Simulation summary

(0001)-oriented Ni3Sn-type AlLa3 surface (space group P6_3/mmc), slab thickness = 13.4 Å | WC (remark: doubtful: it includes the strain energy of another functional's geometry) | surface energy σ 1.0 J m-2
(11-20)-oriented In2AgSr surface (space group R-3m), slab thickness = 4.7 Å | PET-MAD-S 1.6 (machine-learned potential) | surface energy σ 0.7 J m-2
(110)-oriented Ga2Pd3Mn surface (space group P4/mmm), slab thickness = 4.4 Å | HSE06 hybrid DFT (remark: doubtful: it includes the strain energy of another functional's geometry) | surface energy σ 1.0 J m-2
(101)-oriented PtIr8 surface (space group I4/mmm), slab thickness = 10.4 Å | HSE06 hybrid DFT (remark: doubtful: it includes the strain energy of another functional's geometry) | surface energy σ 3.2 J m-2
(11-20)-oriented Ga5Sr surface (space group P6/mmm), slab thickness = 4.6 Å | optB88-vdW (remark: doubtful: it includes the strain energy of another functional's geometry) | surface energy σ 0.6 J m-2
Hf2N (space group Pnnm), (001) surface, 9.6 Å film | optB88-vdW (remark: doubtful: it includes the strain energy of another functional's geometry) | surface energy σ 2.5 J m-2
(001)-oriented Li2O surface (space group P4_2/mnm), slab thickness = 18.4 Å | rigid-ion Morse (force field) | surface energy σ 1.0 J m-2
(0001)-oriented Ga2Mn2Si surface (space group P-3m1), slab thickness = 10.0 Å | GGA-PBEsol | surface energy σ 1.8 J m-2
(11-20)-oriented Ce2O2S surface (space group P-3m1), slab thickness = 3.9 Å | GGA-PBEsol | surface energy σ 1.0 J m-2
(010)-oriented Al2TaTiC4 surface (space group C2/m), slab thickness = 7.7 Å | PET-OMat-S (machine-learned potential) | surface energy σ 2.5 J m-2
(100)-oriented Ga2AgSc2 surface (space group P4/mbm), slab thickness = 13.4 Å | r2SCAN meta-GGA | surface energy σ 1.6 J m-2
(010)-oriented AlCoNb surface (space group Pnma), slab thickness = 7.7 Å | r2SCAN meta-GGA | surface energy σ 2.3 J m-2
LaNiRuGe2 (space group I-4m2), (100) surface, 8.1 Å film | SevenNet-l3i5 (machine-learned potential) (remark: doubtful: the cells may differ in a second way, such as a distortion that only some of them made, so their differences needn't come from the stated change) | surface energy σ 1.1 J m-2
HfTiNbN3 (space group P3m1), (11-20) surface, 4.6 Å film | GGA-PBEsol | surface energy σ 2.8 J m-2
(100)-oriented Zn5Pd2 surface (space group P4/mbm), slab thickness = 8.7 Å | HSE06 hybrid DFT (remark: doubtful: it includes the strain energy of another functional's geometry) | surface energy σ 1.2 J m-2
Ti2NbSi6 (space group C222), (001) surface, 13.1 Å film | rev-vdW-DF2 (remark: doubtful: it includes the strain energy of another functional's geometry) | surface energy σ 2.2 J m-2
(100)-oriented ordered InP0.5As0.5 surface (space group Pmn2_1), slab thickness = 8.5 Å | HISS (remark: doubtful: it includes the strain energy of another functional's geometry) | surface energy σ 0.7 J m-2
(100)-oriented PdSrP surface (space group I4_1md), slab thickness = 6.3 Å | MS1 (remark: doubtful: it includes the strain energy of another functional's geometry) | surface energy σ 1.1 J m-2
(110)-oriented Zn3NiPt surface (space group C2/c), slab thickness = 8.2 Å | MACE-MPA-0 (machine-learned potential) | surface energy σ 1.2 J m-2
(11-20)-oriented CrMo2WN4 surface (space group P-6m2), slab thickness = 4.2 Å | HSE06 hybrid DFT (remark: doubtful: it includes the strain energy of another functional's geometry) | surface energy σ 2.6 J m-2
(100)-oriented CrRb2Cl4 surface (space group I4/mmm), slab thickness = 12.4 Å | TM (remark: doubtful: it includes the strain energy of another functional's geometry) | surface energy σ 0.3 J m-2
SrLa4Te5 (space group I4/mmm), (100) surface, 4.5 Å film | HSEsol (remark: doubtful: it includes the strain energy of another functional's geometry) | surface energy σ 0.8 J m-2
(010)-oriented Al6Ni5Ru surface (space group Cmmm), slab thickness = 6.1 Å | r2SCAN meta-GGA | surface energy σ 1.8 J m-2
(100)-oriented ZnCo2Y2 surface (space group Immm), slab thickness = 6.1 Å | PET-OMat-S (machine-learned potential) | surface energy σ 1.3 J m-2
(110)-oriented FeB-type ZrSi surface, slab thickness = 6.6 Å | SG4 (remark: doubtful: it includes the strain energy of another functional's geometry) | surface energy σ 2.1 J m-2
(100)-oriented ZnCu2Au surface (space group I-4m2), slab thickness = 3.8 Å | MACE-MPA-0 (machine-learned potential) | surface energy σ 1.1 J m-2
(110)-oriented NbP2 surface (space group C2/m), slab thickness = 6.0 Å | HSE06 hybrid DFT (remark: doubtful: it includes the strain energy of another functional's geometry) | surface energy σ 1.7 J m-2
Fe3Al (space group P63/mmc), (10-11) surface, 9.0 Å film | MEAM (force field) | surface energy σ 2.2 J m-2
(010)-oriented CdCu2SiSe3Te surface (space group Cm), slab thickness = 8.2 Å | rev-vdW-DF2 (remark: doubtful: it includes the strain energy of another functional's geometry) | surface energy σ 0.5 J m-2
(11-20)-oriented V2O3 surface (space group R-3), slab thickness = 4.8 Å | GGA-PBEsol | surface energy σ 1.2 J m-2
(110)-oriented CuAu surface (space group Pm-3m), slab thickness = 8.6 Å | MACE-MPA-0 (machine-learned potential) | surface energy σ 0.9 J m-2
(100)-oriented Al5Fe2Ti surface (space group I4/mmm), slab thickness = 9.8 Å | r2SCAN+rVV10 (remark: doubtful: it includes the strain energy of another functional's geometry) | surface energy σ 2.0 J m-2